| crystal | space group | system | theory | remark | result |
|---|---|---|---|---|---|
| amorphous Al₂O₃ film surface with an areal OH density of 7.2/nm² | - | reaction O-H* + HfCl4 → O-HfCl3* + HCl at a full inhibitor layer of bis(dimethylamino)dimethylsilane (bound by SiMe2(NMe2)2 + H* → SiC4H12N* + C2H7N; 1.8 per nm²), less one molecule per cell,, surface cell area 1.11 nm² | rev-vdW-DF2//r2SCAN+rVV10 | not checked against measurements; one patch of a glass that a learned potential made; the slab has a lower form | transition-state energy (relative to the separated reactants) -1.31 eV; activation barrier (from the adsorbed state) 0.94 eV; shift of the transition-state energy by the inhibitor (inhibited less uninhibited surface, each at its best site) 0.01 eV; reaction energy (from the separated reactants to the adsorbed products) -1.42 eV; reaction energy (from the separated reactants to the separated products) -1.21 eV |
| the gas-phase reaction Hf(MeCp)2(CH3)2 + cyclo[CH2SiH2CH2SiH2] → Hf(CH2SiH2CH2SiH2CH3)(MeCp)2(CH3) | - | second reactant: a molecular model of a carbosilane ring of two Si; surface modeled: a low-k organosilicate | ωB97M-V//ωB97X-D3(BJ) | another of the model's groups binds in the highest saddle, which may lie too low | Eckart tunneling factor at the highest transition state (100 °C) 1; Eckart tunneling factor at the highest transition state (200 °C) 1; Eckart tunneling factor at the highest transition state (300 °C) 1; Eckart tunneling factor at the highest transition state (400 °C) 1 |
| α-AlF3(01-12) at its fivefold site | - | reaction Al* + TMEDA(g) → Al(TMEDA)* (TMEDA = tetramethylethylenediamine) at a top Al atom (originally bonded to 5 F), 1.92 nm² cell | ωB97M-V//r2SCAN+rVV10 | not checked against measurements | reaction energy of the ligand's uptake -2.87 eV |
| addition channel of the gas-phase VOCl₃ + SiH₄ reaction leading to V(SiH₃)(OH)Cl₃ | - | - | transition-state theory with Eckart tunneling on ωB97M-V//ωB97X-D3(BJ) | not checked against measurements; may be far slower at low pressure | log10 of the rate constant in cm³ molecule⁻¹ s⁻¹ (100 °C, high-pressure limit) -36.6; log10 of the rate constant in cm³ molecule⁻¹ s⁻¹ (200 °C, high-pressure limit) -31.8; log10 of the rate constant in cm³ molecule⁻¹ s⁻¹ (300 °C, high-pressure limit) -28.6; log10 of the rate constant in cm³ molecule⁻¹ s⁻¹ (400 °C, high-pressure limit) -26.3 |
| tetragonal Ti₂Ga₃ | No. 83 | structure optimized with r2SCAN | LAK | - | product ρλ of resistivity and mean free path (constant mean free path, along a) 14.4 ×10⁻¹⁶ Ω m²; product ρλ of resistivity and mean free path (constant mean free path, along c) 19.4 ×10⁻¹⁶ Ω m²; product ρλ of resistivity and mean free path (constant mean free path, from the conductivity's mean over directions) 15.7 ×10⁻¹⁶ Ω m² |
| orthorhombic Rh₂Si | No. 62 | Si-site vacancy | r2SCAN + transition-state theory with r2SCAN vibrations | this method missed its lab check on diffusion in compounds; a lower path may exist | log10 of the defect's own diffusion coefficient in cm²/s at 300 °C (along b) -26.3 |
| one added water molecule (whole or as two hydroxyls) in amorphous In-Ga oxide (In:Ga = 1:2) | - | at a site beside a void where it rests at charge 0 as two hydroxyls, with O bonded to Ga at 1.85 Å, Ga at 2.02 Å, and O bonded to Ga at 1.84 Å, Ga at 1.87 Å | HISS | a learned potential made the glass; not checked against measurements, and a related check on crystals missed; one site in one model | energy as two hydroxyls less that as the whole molecule -1.53 eV |
| α-cristobalite SiO2(101) with 4.9 single silanols per nm² | - | surface O atom (bonded to Si, and to Ge of the adsorbate; 0.4 Å below the adsorbate-free surface's top heavy atom) beside the adsorbed product of the step Ge-O-H* + HfCl4 → Ge-O-HfCl3* + HCl (earlier: GeCl4 binds at O-H and loses Cl as HCl, then H2O replaces the grafted group's Cl with OH, releasing HCl (three times)), coverage 0.61 per nm² | HSE06 ΔSCF on r2SCAN+rVV10 geometries | its lab check passed, but had no case like this; the product may have lower forms | core-level O 1s binding energy (from the vacuum level of the adsorbate-free surface, calibrated to one measured line) 537.61 eV; core-level O 1s binding-energy shift (relative to the substrate's own line) -0.34 eV |
| wurtzite AlN with Zn on 4.17% of the cation sites and O on 4.17% of the anion sites | - | stress-free, one quasi-random Al46Zn2N46O2 cell | r²SCAN | - | static permittivity perpendicular to c (at fixed strain) 7.86; static permittivity along c (at fixed strain) 9.22 |
| amorphous In-Zn oxide (In:Zn = 1:3) | - | Zn atom (neighbours O at 1.93, 2.00, 2.03 and 2.08 Å; nearest metal Zn at 2.78 Å; 2.78 Å from the defect) at interstitial H (charge +1; as a hydroxyl; nearest metals Zn at 2.3 Å, In at 2.5 Å, Zn at 2.7 Å, Zn at 2.7 Å and Zn at 2.8 Å) | LAK on r2SCAN geometries | such values missed their lab check; a learned potential made the glass; includes a lasting rearrangement of the glass | quadrupole coupling C_Q of ⁶⁷Zn -22.9 MHz; field-gradient asymmetry η 0.32 |
| pair of neutral Cu and As atoms in vacuum | - | most stable electronic state found, E = 0 for the dissociated atoms | scalar-relativistic LDA | not checked against measurements | interaction energy (2 Å apart) -2.889 eV |
| gaseous Rh(EtCp)(CO)2 | - | - | PBE0-D3(BJ) | - | shortest Rh-C distance (centre to ligand) 1.848 Å; longest Rh-C distance (centre to ligand) 2.285 Å; intrinsic atomic orbital charge on the central Rh 0.54 e; Bader charge on the central Rh 0.47 e |
| the reaction Ir(EtCp)(cod)(g) + 3/2 Al(CH3)2Cl(g) → IrAl(s) + 1/2 AlCl3(g) + cyclo[C(CCH2)CHCHCHCH](g) + 4 C2H4(g) + 1/4 C2H2(g) + 5/2 CH3(g) | - | cod: 1,5-cyclooctadiene | rev-vdW-DF2 | this method missed its lab check, putting depositions too far uphill | electronic reaction energy 7.91 eV; reaction free energy with each gas at 1 bar (200 °C) 2.83 eV; reaction free energy with each gas at 1 bar (300 °C) 1.90 eV; reaction free energy with each gas at 1 bar (400 °C) 0.98 eV |
| Cu | Fm-3m | C-O pair (interstitial C and interstitial O), 108-site supercell | r²SCAN | - | C-O distance (in the most stable configuration found) 3.75 Å |
| (111) facet of In₂O₃ in the bixbyite structure, hydroxylated to 3.4 bridging OH per nm² | - | Hf atom (in C6H18HfN3; bonded to 3 N, and to 2 O of the surface) of the adsorbed product of the step O-H* + Hf(NMe2)4 → O-Hf(NMe2)3* + HNMe2, surface coverage 0.56 nm⁻² | r2SCAN ΔSCF on r2SCAN+rVV10 geometries | its lab check passed, but had no case like this; its calibration, in a metal, may not carry over; the product may have lower forms; less sure for a transition metal in a compound | core-level Hf 4f7/2 binding energy (from the vacuum level of the adsorbate-free surface, calibrated to one measured line) 19.63 eV |
| gas-phase dissociative ionization e⁻ + tBuF → tBu⁺ + F + 2 e⁻ | - | parent molecule: tert-butyl fluoride | CCSD(T)//ωB97X-D3(BJ) | - | thermochemical threshold energy at 0 K 11.78 eV |
| cubic OsAl | No. 221 | V_Os–B complex | r²SCAN | not checked against measurements | log10 of the vacancies per host atom needed to trap half of the B (100 °C) -11.2; log10 of the vacancies per host atom needed to trap half of the B (400 °C) -7.1; log10 of the vacancies per host atom needed to trap half of the B (800 °C) -5.2 |
| [Zn(NH₃)₃(OH)]⁺ cation in water | - | tetrahedral coordination, spin singlet | B3LYP-D4/C-PCM with no outer waters | - | highest harmonic wavenumber 3818 cm-1 |
| Sn-doped BaTiO₃ perovskite (5 Sn replacing Ti per 8 f.u.) | - | one quasi-random cell, stress-free, space group Amm2 | r2SCAN+rVV10 | not checked against measurements | largest displacement of O from its ideal site 0.08 Å |
| RuO(Me-amd)(ads) on Ru(0001) | - | Me-amd: N,N'-dimethylacetamidinate | RPBE//rev-vdW-DF2 | the same calculation in rev-vdW-DF2 missed its lab check | formation energy (against Ru(s), CH4(g), NH3(g), H2O(g) and H2(g)) 6.48 eV |
| HF-covered GaAs(110) (0.7 HF/nm², initially bare) | - | reaction HF(g) → HF(surface, split or whole), 1.35 nm² supercell | HSE06//r2SCAN+rVV10 | r2SCAN+rVV10 missed its lab check on metals | mean reaction energy (from zero up to this coverage) -0.70 eV |
| the gas-phase reaction ScCp2H → ScCp2 + H | - | - | ωB97M(2)//PBE0-D3(BJ) | not checked against measurements | bond dissociation enthalpy at 298 K 291.6 kJ/mol |
| (2×1)-reconstructed Si(100) surface with each dimer atom capped by one H | - | S atom (in F4S, which has no bond to the surface; bonded to 4 F) of reacted SF6 (split into F4S (with no bond to the surface) and 2 × F (on Si)), surface coverage 0.85 nm⁻² | r2SCAN ΔSCF on r2SCAN+rVV10 geometries | not checked against measurements; other products may be lower; less sure, as electrons probably drifted into a level that the hole pulls down; a charge-transfer final state, so the main line may lie higher | core-level S 2p3/2 binding-energy shift (relative to S bonded to 6 F in gaseous SF6) -6.05 eV; final-state (screening) part of the S 2p3/2 shift (relative to S bonded to 6 F in gaseous SF6) -2.60 eV |
| combined attack of H₃PO₄ and H₃O⁺ on a Si(OH)₂F-OSi(OH)₃ cluster representing SiO₂ with Si–O bond rupture in aqueous medium | - | associative reaction path, 1 M etchant as a preformed complex, 3 added explicit waters | ωB97M-V/SMD//B3LYP-D4 | this method missed its lab check | Gibbs energy of the reactant complex relative to the separated reactants (25 °C) 4.2 kJ/mol; Gibbs energy of the first transition state relative to the separated reactants (Si-O forms, 25 °C) 44.3 kJ/mol; Gibbs energy of the first intermediate relative to the separated reactants (adduct, 25 °C) 34.0 kJ/mol; Gibbs energy of the second transition state relative to the separated reactants (H transfer, 25 °C) 55.3 kJ/mol; Gibbs energy of the second intermediate relative to the separated reactants (adduct, 25 °C) 47.1 kJ/mol; Gibbs energy of the third transition state relative to the separated reactants (Si-O breaks, 25 °C) 47.2 kJ/mol |
| wurtzite AlN alloyed with Mg and Hf at 4.17% and 4.17% of the cation sites, respectively | - | no applied stress, one quasirandom Al₄₄Mg₂Hf₂N₄₈ supercell, single-domain homogeneous reversal by way of the h-BN-type structure | GGA-PBEsol | not checked against measurements | switching barrier 158.3 meV per formula unit; energy of the reversed state relative to the start, with the dopants left in place 2.5 meV per formula unit; spontaneous polarization (half the charge switched along c) 129.3 μC/cm² |
| gas-phase dissociative ionization e⁻ + HfF(NMe2) → HfF⁺ + NMe2 + 2 e⁻ | - | - | B2GP-PLYP-D3(BJ)//ωB97X-D3(BJ) | not checked against measurements | thermochemical threshold energy at 0 K 11.18 eV |
| ZnO (space group P63mc) doped with 1.2×10²¹ cm⁻³ Be (2.78% of the Zn sublattice) | - | neutral dopants in a periodic supercell, undoped r2SCAN lattice parameters, without SOC | HSE06 on r2SCAN geometries | not checked against measurements | shift of the valence band edge on doping (aligned at the host's cores) -0.031 eV; spectral weight kept by the valence band edge 94 %; share of the valence band edge on Be 0.0 %; shift of the conduction band edge on doping (aligned at the host's cores) 0.013 eV; spectral weight kept by the conduction band edge 100 %; share of the conduction band edge on Be 0.7 % |
| cubic Al₃Zr | No. 221 | Al self-interstitial | r2SCAN + dilute-defect thermodynamics | not checked against measurements | effective formation energy at low temperature (stoichiometric crystal) 3.45 eV |
| amorphous phase of In-Ga-Zn-O with 1:1:2 cation stoichiometry | - | In atom (bonded to 6 O; 3.69 Å from the defect) at an O vacancy (charge 0; the missing O was bonded to 1 In, 1 Ga and 2 Zn; nearest metals In at 1.5 Å, Zn at 2.2 Å, Zn at 2.3 Å, Ga at 2.7 Å and Zn at 3.5 Å) | LAK on r2SCAN geometries | such values missed their lab check, which had only other elements; a learned potential made the glass | quadrupole coupling C_Q of ¹¹⁵In 233 MHz |
| initially clean (100) surface of NiO after 0.7 O per nm² have each been replaced by 2 Cl | - | 1.38 nm² supercell | RPBE//r2SCAN+rVV10 | - | shift of the vacuum level from the unmodified surface (against the potential deep in the slab) 0.70 eV |
| gas-phase reaction Zr(N(CH3)2)4 + SiH(NH2)3 → ZrH(N(CH3)2)3 + Si(NH2)3(N(CH3)2) | - | second reactant: a molecular model of a hydride on nitride; surface modeled: silicon nitride | transition-state theory with Eckart tunneling on PBE0-D3(BJ)//ωB97X-D3(BJ) | not checked against measurements; another of the model's groups binds in the highest saddle, which may lie too low; overstated, as the saddle lies below the reactants | log10 of the rate constant in cm³ molecule⁻¹ s⁻¹ (100 °C, high-pressure limit) -14.1; log10 of the rate constant in cm³ molecule⁻¹ s⁻¹ (200 °C, high-pressure limit) -14.1; log10 of the rate constant in cm³ molecule⁻¹ s⁻¹ (300 °C, high-pressure limit) -14.7; log10 of the rate constant in cm³ molecule⁻¹ s⁻¹ (400 °C, high-pressure limit) -15.0 |
| gas-phase ion-pair dissociation e⁻ + PtBr(CO) → Pt(CO)⁺ + Br⁻ + e⁻ | - | - | B2GP-PLYP-D3(BJ)//ωB97X-D3(BJ) | not checked against measurements | thermochemical threshold energy at 0 K 8.63 eV |